DFT results

Calculations on hydrogen impurity at the (11-23)[1-100] symmetric tilt boundary in hexagonal close-packed ruthenium (area per solute atom of 0.83 nm²) with DFT-r2SCAN (remark: not checked against measurements; the host has moments that may be an artifact) yield a segregation energy to the free surface from an interstitial site in bulk ruthenium, solute left where cleavage leaves it (negative if bound) of -0.98 eV.